When YAuSi (P-6m2) is calculated with r2SCAN, the reflectivity at 450 nm is 24 %, the reflectivity at 550 nm is 46 %, the reflectivity at 633 nm is 56 % and the reflectivity at 650 nm is 57 %.

We ran r2SCAN on Ba5Eu8Zn4O21 (I4/m) and found that its formation energy per atom is -2.8 eV/atom.

We ran HSE06 on PbLa2Br2 (P-3m1) and found that its theoretical E_g is 0.5 eV.

We ran r²SCAN shifted to the HSE06 gap on the K-Mg-Zn-Sn compound K4MgZnSn2 (C2/m) and found that its theoretical optical absorption onset relative to E_g is 0.39 eV, its direct-transition absorption onset at α = 10 × 10⁴ cm⁻¹ is 1.61 eV, its direct optical absorption coefficient α at λ = 589 nm is 57 per μm and its photovoltaic efficiency limit of a 0.5 μm film from direct optical transitions is 11.9 %.

When TiNiRhPd (Pmmm) is calculated with r2SCAN, the shear modulus is 108 GPa, the Young's modulus E is 278 GPa, the Poisson ratio (ν) is 0.29, the mass density is 9.76 g/cm³, the B is 216 GPa and the universal elastic anisotropy index is 0.51.

We ran r²SCAN+U on Na3MnSiO7B (P21/m) and found that its avg. Bader vol. (Na) is 8.4 Å3, its avg. Bader vol. (Mn) is 6.8 Å3, its avg. Bader vol. (Si) is 2.8 Å3, its avg. Bader vol. (B) is 1.7 Å3 and its avg. Bader vol. (O) is 15.6 Å3.

When the Fr-Na-In-Bi compound Fr2NaInBi2 (Ibam) is calculated with r²SCAN+rVV10, the hull distance is 0.0 meV per atom, the mass density is 6.66 g/cm³, the SOC-corrected formation energy is -0.534 eV/atom and the DOS at E_F with SOC is 0.009 per eV per atom.

When Zr3BN (Cmcm) is calculated with r2SCAN, the L* (CIELAB colour) is 75, the CIELAB a* is -2, the b* (CIELAB color) is 0.00 and the C* is 2.

We ran r²SCAN+rVV10 on Na3TiV2Te6 (sodium titanium vanadium telluride) (C2/m) and found that its magnetic moment is 0.4 μB per atom.

We ran r²SCAN+U on beta-LiVO5As and found that its maximum sphere-projected spin moment is 0.72 μ_B and its relative energy of the lowest-lying non-altermagnetic spin structure (lowest altermagnet taken as zero) is -3.4 meV per magnetic atom.

When Na3FeSe3 (P21/c) is calculated with r2SCAN, the shear modulus is 11.6 GPa, the Young's modulus E is 30.2 GPa, the Poisson ratio (ν) is 0.30, the mass density is 3.48 g/cm³, the B is 24.5 GPa and the universal elastic anisotropy index is 0.45.

When half-Heusler SnNiTh is calculated with r2SCAN, the bulk modulus B_0 is 105 GPa.

We ran r²SCAN+rVV10 on BaPt2SnBi (P21/m) and found that its DOS at E_F with SOC is 0.45 per eV per atom.

We ran r²SCAN with spin–orbit coupling on AlIrF6 (aluminum iridium fluoride) (R-3) and found that its split-off energy Δ_so is 0.76 eV, its valence-band spin-splitting energy is 0.00 meV, its spin-splitting coefficient α_VB is 0.00 eV Å, its conduction band spin-splitting energy is 0.00 meV and its coefficient α of the linear-in-k spin splitting in the conduction band is 0.00 eV Å.

When CaRh3SnGe (P-6m2) is calculated with r2SCAN, the C_abs/V of a small sphere in water (400–700 nm) is 24 μm²/μm³ and the C_abs/V of a small sphere in water (700–1350 nm) is 3.7 μm²/μm³.

When Rb2LiRhH6 (P-3m1) is calculated with r2SCAN, the minimum rhodium–hydrogen bond distance d_min is 1.67 Å, the minimum lithium–hydrogen bond distance d_min is 2.01 Å and the minimum rubidium–hydrogen bond distance d_min is 2.99 Å.